First-principles data

We ran r²SCAN on ZrMoSi2 (P2_1/m) (lattice parameters set to ZrTiSi2 values) and found that its density of states N(E) averaged over approximately E_F ± 0.2 eV is 0.640 states/eV per atom. We ran PBEsol on Fe6SnGe (P4/mmm) (lattice parameters set to Fe6GaGe values) and found that its density of states N(E) averaged over approximately E_F ± 0.2 eV is 0.811 states/eV per atom, its spin polarization near the Fermi level is -66.54 % and its highest spin magnetic moment among all atomic sites is 2.152 Bohr magnetons. When Si5C (I-4m2) (at 10 GPa) is calculated with mBEEF, the density of states N(E) averaged over approximately E_F ± 0.2 eV is 0.043 states/eV per atom. When BaPdSiGe2 (I4mm) is calculated with HSE06, the density of states N(E) averaged over approximately E_F ± 0.2 eV is 0.324 states/eV per atom, the Hill shear modulus is 40.84 GPa, the Young's modulus (Voigt–Reuss–Hill average) is 104.8 GPa, the C11 is 123.0 GPa, the C12 is 61.39 GPa and the C13 is 56.70 GPa. When Ga2AlN2P (P3m1) is calculated with HSE06, the density of states N(E) averaged over approximately E_F ± 0.2 eV is 0.043 states/eV per atom, the Hill shear modulus is 76.16 GPa, the Young's modulus (Voigt–Reuss–Hill average) is 194.0 GPa, the C11 is 253.7 GPa, the C12 is 87.02 GPa and the C13 is 72.49 GPa. We ran r²SCAN on Au4SnSiBi4 (Pm) (+0.75% biaxial strain in the (001) plane) and found that its density of states N(E) averaged over approximately E_F ± 0.2 eV is 0.357 states/eV per atom, its energy relative to the unstrained structure is 0.613 meV atom⁻¹ and its mean in-plane stress (negative in compression) is 0.434 GPa. When TaRe2S5Se (P3m1) is calculated with LDA, the density of states N(E) averaged over approximately E_F ± 0.2 eV is 0.820 states/eV per atom and the highest spin magnetic moment among all atomic sites is 0.001 Bohr magnetons. When Mg2WCu3 (P4/mmm) (lattice parameters set to Mg2WRh3 values) is calculated with r²SCAN+D3(BJ), the density of states N(E) averaged over approximately E_F ± 0.2 eV is 0.402 states/eV per atom. We ran r²SCAN on AuCd-type MoPt (uniaxial strain ∥ [001]: +1%) and found that its density of states N(E) averaged over approximately E_F ± 0.2 eV is 0.644 states/eV per atom, its avg. Fermi velocity v_F is 4.083 10⁵ m/s, its energy relative to the unstrained structure is 1.792 meV atom⁻¹ and its uniaxial stress σ (positive in tension) is 4.034 GPa. We ran r²SCAN-L on YPdZn4 (R3m) and found that its density of states N(E) averaged over approximately E_F ± 0.2 eV is 0.538 states/eV per atom. When AlLaZnIn2 (I-4m2) (lattice parameters set to MgLaZnIn2 values) is calculated with HISS+SOC, the density of states N(E) averaged over approximately E_F ± 0.2 eV is 0.338 states/eV per atom. We ran HSE06 on ReB2-type ruthenium diboride and found that its density of states N(E) averaged over approximately E_F ± 0.2 eV is 0.227 states/eV per atom. When TaInSe2 (P-6m2) is calculated with SCAN+rVV10, the density of states N(E) averaged over approximately E_F ± 0.2 eV is 0.391 states/eV per atom and the avg. Fermi velocity v_F is 4.903 10⁵ m/s. We ran HISS on A15 Mo3Sn (Pm-3n) (+1.6% biaxial strain in the (110) plane, other dimensions held) and found that its density of states N(E) averaged over approximately E_F ± 0.2 eV is 0.479 states/eV per atom, its energy relative to the unstrained structure is 14.75 meV atom⁻¹ and its mean in-plane stress (negative in compression) is 8.801 GPa. When PtRh (R-3m) is calculated with r²SCAN+SOC, the density of states N(E) averaged over approximately E_F ± 0.2 eV is 1.549 states/eV per atom, the avg. Fermi velocity v_F is 4.127 10⁵ m/s, the direction-averaged Drude plasma frequency is 7.679 eV, the in-plane Drude plasma frequency is 7.668 eV, the intraband plasma energy for polarisation parallel to the c axis is 7.700 eV and the (ρλ)_avg over directions is 4.200 10⁻¹⁶ Ω m². When Ti4RhCu3 (P4mm) is calculated with HSE06, the density of states N(E) averaged over approximately E_F ± 0.2 eV is 0.477 states/eV per atom.